Simulation summary

| Compound | Space group | Case | Method | Remark | Result |
|---|---|---|---|---|---|
| In2Ga2P3As | Fmm2, #42 | neutral O interstitial defect, calculated in a cell of 32 atoms | r²SCAN | - | maximum host-atom displacement 0.433 angstrom |
| SrCuBiSe3 | P2_1/m, #11 | - | BEEF-vdW | - | CBM effective mass 0.28 m_e |
| Al4P2AsSb | I-4, #82 | C substituting for P (site 1 of 2), 1/8 substitution | r²SCAN | - | calculated widest gap in the density of states around E_F 1.383 eV; calculated electronic gap between occupied and empty levels 0.000 eV |
| TiWPt2Si4 | P4/mmm, #123 | Nb substituting for Ti, 1/4 substitution | r²SCAN | - | electronic density of states near the Fermi level (within about 0.4 eV) 0.445 states/eV per atom |
| Ag2HgSiSe3Te | Cm, #8 | (010) facet, thickness t = 8.3 Å | r2SCAN+SOC | doubtful: it includes the strain energy of another functional's geometry | specific surface energy 0.26 J/m^2 |
| Ti3Sn | Pm-3m | K substituting for Ti, 1 in 24 | HSE | - | substitution energy 3.97 eV |
| Mo3SeS3Te2 | Cm, #8 | - | r2SCAN+rVV10 | doubtful | CBM effective mass 0.64 m_e |
| LaCoNi | P-6m2, #187 | Zn substituting for Co, 1/8 substitution | r²SCAN | - | electronic density of states near the Fermi level (within about 0.4 eV) 0.843 states/eV per atom; spin polarisation near the Fermi level -37.68 %; net magnetic moment of the simulation cell (spin only) 11.12 μB; maximum local spin moment 1.797 μB |